the oxidation of the Si–H bond in Si(OH)F2-H by HO2⁻ in water (explicit solvation by 3 extra waters, 1 molar etchant, oxidation in more than one elementary step) was studied in DLPNO-CCSD(T)/CBS//B3LYP-D4 plus ωB97M-V/SMD solvation (remark: this method missed its lab check), where its Gibbs energy barrier at 25 °C (largest rise from the reactants or any minimum reached first, even off the path) equals 76.0 kJ/mol and its log10 of the Eyring rate per bond in s⁻¹ (25 °C, 1 mol/L of etchant) equals -0.5.
Within r2SCAN-D4/SMD//B3LYP-D4, the aqueous cleavage of the Ge-Si bond of GeH2(SiH3)-SiH3 (a cluster model of SiGe) by water (helped by NH3) (3 further explicit waters, etchant at 1 mol/L, direct path with no adduct) (remark: this method missed its lab check; ωB97M-V's barriers for Ge and SiGe are far above those from measured etch rates) is found to have a Gibbs energy barrier at 25 °C (largest rise from the reactants or any minimum reached first) of 154.4 kJ/mol and a log10 of the Eyring rate per bond in s⁻¹ (25 °C, 1 mol/L of etchant) of -14.3.
the splitting of the silicon–hydrogen bond of SiH(SiH3)2–H (a cluster mimicking silicon) by the F⁻ anion in water (3 additional explicit water molecules, 1 M etchant, associative mechanism) was studied in r2SCAN-D4/SMD//B3LYP-D4 (remark: this method missed its lab check), where its Gibbs energy barrier at 25 °C (largest rise from the reactants or any minimum reached first) equals 100.6 kJ/mol and its log10 of the Eyring rate per bond in s⁻¹ (25 °C, 1 mol/L of etchant) equals -4.8.
the aqueous cleavage of the Si-O bond of Si(OH)3-OB(OH)3⁻ (a cluster model of borosilicate glass) by water (helped by H3PO4) (3 additional explicit water molecules, 1 M etchant, associative mechanism) was studied in LC-ωPBE-D3(BJ)/SMD//B3LYP-D4 (remark: this method missed its lab check), where its Gibbs energy barrier at 25 °C (largest rise from the reactants or any minimum reached first) equals 72.1 kJ/mol and its log10 of the Eyring rate per bond in s⁻¹ (25 °C, 1 mol/L of etchant) equals 0.2.